First-principles data

Crystal & Symmetry & Method & Result \\
\hline
Cs$_{3}$IO$_{5}$ & No. 63 & r²SCAN & volume 22.1 Å³ per atom \\
MgMnAu$_{2}$ intermetallic & No. 225 & r²SCAN & largest atomic moment 4.23 μB; magnetisation 0.74 T; size of the spin polarisation at Fermi level 26 %; lead of parallel spins over the best other order 14 meV per magnetic atom \\
KAlSe$_{2}$ (potassium aluminum selenide) & No. 140 & GGA-PBE & net moment 0.00 μB per atom \\
S$_{4}$I & No. 13 & r2SCAN+D4 & energy of formation 0.01 eV per atom \\